Computed values

With r2SCAN meta-GGA, we obtain for TlMnHfS3 (Cmcm) a n(S 3p) per atom summed over filled states of 4.7 and an E_F-referenced center of mass of the occupied S 3p partial DOS of -4.52 eV.
With r2SCAN meta-GGA, we obtain for TiFe3C (Pm-3m) a n(Ti 3d) per atom summed over filled states of 2.8, an E_F-referenced center of mass of the occupied Ti 3d partial DOS of -1.85 eV, a n(Fe 3d) per atom summed over filled states of 6.7, an E_F-referenced center of mass of the occupied Fe 3d partial DOS of -2.43 eV, a n(C 2p) per atom summed over filled states of 3.6 and an E_F-referenced center of mass of the occupied C 2p partial DOS of -5.30 eV.
With r2SCAN meta-GGA, we obtain for BaInGa2Sn (Imm2) a n(Sn 5p) per atom summed over filled states of 2.9 and an E_F-referenced center of mass of the occupied Sn 5p partial DOS of -3.08 eV.
Calculations on Yb5Pd2 (C2/c) with r2SCAN meta-GGA yield a n(Yb 5d) per atom summed over filled states of 1.5, an E_F-referenced center of mass of the occupied Yb 5d partial DOS of -1.94 eV, a n(Yb 4f) per atom summed over filled states of 13.8, an E_F-referenced center of mass of the occupied Yb 4f partial DOS of -0.29 eV, a n(Pd 4d) per atom summed over filled states of 9.3 and an E_F-referenced center of mass of the occupied Pd 4d partial DOS of -3.49 eV.
With r2SCAN meta-GGA, we obtain for Ca₄RuIr₂ (No. 12) a n(Ru 4d) per atom summed over filled states of 7.8, an E_F-referenced center of mass of the occupied Ru 4d partial DOS of -2.10 eV, a n(Ir 5d) per atom summed over filled states of 8.4 and an E_F-referenced center of mass of the occupied Ir 5d partial DOS of -2.88 eV.
With r2SCAN+rVV10, we obtain for C₁₂H₂₀N₁₀O₆Zn (No. 2) a n(Zn 3d) per atom summed over filled states of 10, a VBM-referenced center of mass of the occupied Zn 3d partial DOS of -3.45 eV, a n(C 2p) per atom summed over filled states of 2.8, a VBM-referenced center of mass of the occupied C 2p partial DOS of -4.62 eV, a n(O 2p) per atom summed over filled states of 5.1 and a VBM-referenced center of mass of the occupied O 2p partial DOS of -3.61 eV.
Calculations on Mg₃MoPt₁₂ (No. 123) with r2SCAN meta-GGA yield a n(Mo 4d) per atom summed over filled states of 5.1, an E_F-referenced center of mass of the occupied Mo 4d partial DOS of -3.59 eV, a n(Pt 5d) per atom summed over filled states of 9.0 and an E_F-referenced center of mass of the occupied Pt 5d partial DOS of -3.51 eV.
With r2SCAN meta-GGA, we obtain for Ca₂Pt₃CuGa₄ (No. 115) a n(Pt 5d) per atom summed over filled states of 9.1, an E_F-referenced center of mass of the occupied Pt 5d partial DOS of -3.69 eV, a n(Cu 3d) per atom summed over filled states of 9.7, an E_F-referenced center of mass of the occupied Cu 3d partial DOS of -3.22 eV, a n(Ga 4s) per atom summed over filled states of 1.3 and an E_F-referenced center of mass of the occupied Ga 4s partial DOS of -6.80 eV.
Calculations on Hf7B4C4 (Immm) with r2SCAN meta-GGA yield a n(Hf 5d) per atom summed over filled states of 2.8, a n(B 2p) per atom summed over filled states of 2.5, a n(C 2p) per atom summed over filled states of 3.4 and an E_F-referenced center of mass of the occupied C 2p partial DOS of -3.21 eV.
Calculations on CoNi (No. 187) with r2SCAN meta-GGA yield a n(Co 3d) per atom summed over filled states of 7.7, an E_F-referenced center of mass of the occupied Co 3d partial DOS of -2.95 eV, a n(Ni 3d) per atom summed over filled states of 8.8 and an E_F-referenced center of mass of the occupied Ni 3d partial DOS of -2.50 eV.
With r2SCAN+rVV10, we obtain for FeN2F2 (C2/m) a n(Fe 3d) per atom summed over filled states of 6.2, a VBM-referenced center of mass of the occupied Fe 3d partial DOS of -3.11 eV, a n(N 2p) per atom summed over filled states of 3.0, a VBM-referenced center of mass of the occupied N 2p partial DOS of -7.34 eV, a n(F 2p) per atom summed over filled states of 5.7 and a VBM-referenced center of mass of the occupied F 2p partial DOS of -6.54 eV.
With r2SCAN meta-GGA, we obtain for KSrNb₂O₆F (No. 71) a n(K 3p) per atom summed over filled states of 6.0, a VBM-referenced center of mass of the occupied K 3p partial DOS of -11.64 eV, a n(Nb 4d) per atom summed over filled states of 2.6, a VBM-referenced center of mass of the occupied Nb 4d partial DOS of -3.73 eV, a n(O 2p) per atom summed over filled states of 4.9 and a VBM-referenced center of mass of the occupied O 2p partial DOS of -2.34 eV.
With r2SCAN meta-GGA, we obtain for NbV5Rh2 (P-4m2) a n(Nb 4d) per atom summed over filled states of 4.4, an E_F-referenced center of mass of the occupied Nb 4d partial DOS of -2.56 eV, a n(V 3d) per atom summed over filled states of 3.9, an E_F-referenced center of mass of the occupied V 3d partial DOS of -1.80 eV, a n(Rh 4d) per atom summed over filled states of 8.2 and an E_F-referenced center of mass of the occupied Rh 4d partial DOS of -3.69 eV.
With r2SCAN+U, we obtain for Y₂MnSnO₆ (No. 146) a n(Sn 5p) per atom summed over filled states of 0.9, a VBM-referenced center of mass of the occupied Sn 5p partial DOS of -4.84 eV, a n(O 2p) per atom summed over filled states of 5.0 and a VBM-referenced center of mass of the occupied O 2p partial DOS of -3.17 eV.
With r2SCAN meta-GGA, we obtain for RbTlSbF₅ (No. 63) a n(Sb 5s) per atom summed over filled states of 1.6, a VBM-referenced center of mass of the occupied Sb 5s partial DOS of -5.32 eV, a n(Sb 5p) per atom summed over filled states of 1.3, a VBM-referenced center of mass of the occupied Sb 5p partial DOS of -3.77 eV, a n(F 2p) per atom summed over filled states of 5.6 and a VBM-referenced center of mass of the occupied F 2p partial DOS of -3.36 eV.
Calculations on Cs₃NpF₆ (No. 12) with r2SCAN+U yield a n(F 2p) per atom summed over filled states of 5.7 and a VBM-referenced center of mass of the occupied F 2p partial DOS of -5.62 eV.
With r2SCAN meta-GGA, we obtain for Ni₂FeGe (No. 123) a n(Ge 4p) per atom summed over filled states of 3.2 and an E_F-referenced center of mass of the occupied Ge 4p partial DOS of -4.82 eV.
Calculations on Sc₂TiNbN₄ (No. 10) with r2SCAN meta-GGA yield a n(N 2p) per atom summed over filled states of 4.2 and an E_F-referenced center of mass of the occupied N 2p partial DOS of -4.99 eV.
With r2SCAN+rVV10, we obtain for SrLaCuTe₃ (No. 63) a n(La 5d) per atom summed over filled states of 2.0, a n(La 4f) per atom summed over filled states of 0.2, a VBM-referenced center of mass of the occupied La 4f partial DOS of -1.26 eV, a n(Cu 3d) per atom summed over filled states of 9.8, a VBM-referenced center of mass of the occupied Cu 3d partial DOS of -1.92 eV and a n(Te 5s) per atom summed over filled states of 1.8.
Calculations on cubic Laves phase PuRu₂ with r2SCAN meta-GGA yield a n(Pu 6d) per atom summed over filled states of 2.4, an E_F-referenced center of mass of the occupied Pu 6d partial DOS of -2.69 eV, a n(Pu 5f) per atom summed over filled states of 5.2, an E_F-referenced center of mass of the occupied Pu 5f partial DOS of -1.25 eV, a n(Ru 4d) per atom summed over filled states of 7.1 and an E_F-referenced center of mass of the occupied Ru 4d partial DOS of -2.60 eV.
With r2SCAN meta-GGA, we obtain for Ni₃Cu₂Al₃ (No. 2) a n(Ni 3d) per atom summed over filled states of 9.0, an E_F-referenced center of mass of the occupied Ni 3d partial DOS of -1.99 eV, a n(Cu 3d) per atom summed over filled states of 9.7, an E_F-referenced center of mass of the occupied Cu 3d partial DOS of -3.76 eV, a n(Al 3p) per atom summed over filled states of 2.5 and an E_F-referenced center of mass of the occupied Al 3p partial DOS of -4.35 eV.
Calculations on Ba₄Y₂Cu₅FeO₁₄ (No. 65) with r2SCAN+U yield a n(Fe 3d) per atom summed over filled states of 6.0, an E_F-referenced center of mass of the occupied Fe 3d partial DOS of -3.65 eV, a n(O 2p) per atom summed over filled states of 5.2 and an E_F-referenced center of mass of the occupied O 2p partial DOS of -2.36 eV.
Calculations on Y2V4Al3C3 (C2/c) with r2SCAN meta-GGA yield a n(Y 4d) per atom summed over filled states of 2.2, a n(V 3d) per atom summed over filled states of 3.8, an E_F-referenced center of mass of the occupied V 3d partial DOS of -2.32 eV, a n(Al 3p) per atom summed over filled states of 2.4, an E_F-referenced center of mass of the occupied Al 3p partial DOS of -2.95 eV and a n(C 2p) per atom summed over filled states of 3.3.
Calculations on Zr₆Ga₂C (No. 14) with r2SCAN meta-GGA yield a n(Zr 4d) per atom summed over filled states of 2.9, an E_F-referenced center of mass of the occupied Zr 4d partial DOS of -1.52 eV, a n(Ga 4s) per atom summed over filled states of 1.2, an E_F-referenced center of mass of the occupied Ga 4s partial DOS of -6.53 eV, a n(Ga 4p) per atom summed over filled states of 2.6 and an E_F-referenced center of mass of the occupied Ga 4p partial DOS of -1.83 eV.